Simulation summary

HSE06 predicts that interstitial-type H defect near the boundary of non-crystalline La$_{2}$O$_{3}$ on non-crystalline SiO$_{2}$ (1.8 Å into the amorphous La2O3 from interface 2, bonded to 1 O at charge +1, bonded to 3 La at charge -1, Fermi level at the VBM of amorphous La2O3, against H2 molecules) (remark: one site in one model; the H stays a proton, with its electrons on the stack's own atoms; not converged with the cell's size; not checked against measurements) has a formation energy (charge 0) of 1.13 eV.